Simulation summary

| formula | symmetry | functional | result |
|---|---|---|---|
| ordered AgGaTe₀.₅S₁.₅ | C2, no. 5 | r2SCAN meta-GGA | elastic stiffness C44 22.8 GPa; elastic stiffness C55 17.1 GPa; elastic stiffness C66 25.5 GPa; elastic stiffness C15 -9.8 GPa; elastic stiffness C25 0.4 GPa; elastic stiffness C35 4.7 GPa |
| praseodymium tin sulfide Pr₂SnS₅ | Pbam, no. 55 | r2SCAN meta-GGA | 5d orbital population per Pr atom (occupied states) 1.8; 5s orbital population per Sn atom (occupied states) 1.2; DOS-weighted average of E − E_VBM over occupied Sn 5s states -8.21 eV; 5p orbital population per Sn atom (occupied states) 1.9; 3p orbital population per S atom (occupied states) 4.7; DOS-weighted average of E − E_VBM over occupied S 3p states -2.68 eV |
| Ba2AcNbO6 | R-3 | r2SCAN meta-GGA | V_zz(Ba) 7.60 ×10²¹ V/m²; asymmetry parameter of the electric field gradient at Ba 0.00; Ba NQCC (absolute value) 43.4 MHz; frequency of the uppermost Ba NQR line 21.7 MHz; V_zz(Ac) 25.3 ×10²¹ V/m²; asymmetry parameter of the electric field gradient at Ac 0.00 |
| intermetallic SrIrSn₅ | P4/mmm, no. 123 | r2SCAN meta-GGA | cell volume per atom 25.2 Å3/atom |
| intermetallic BaAgZn | P-6m2, no. 187 | r2SCAN meta-GGA | V_zz(Zn) 5.63 ×10²¹ V/m²; asymmetry parameter of the electric field gradient at Zn 0.00; Zn NQCC (absolute value) 16.6 MHz; frequency of the uppermost Zn NQR line 4.99 MHz |
| CsCuCrF6 | Imma | r²SCAN+U | d_NN(Cu–F) 1.89 Å; d_NN(Cr–F) 1.90 Å; d_NN(Cs–F) 3.08 Å |
| intermetallic Zr₃Ru₂In | P4/mmm, no. 123 | r2SCAN meta-GGA | B_0 137 GPa |
| La2PtGa5 | Cmcm | r2SCAN meta-GGA | NN Ga–Ga separation 2.50 Å; d_NN(Pt–Ga) 2.51 Å; d_NN(La–Ga) 3.23 Å |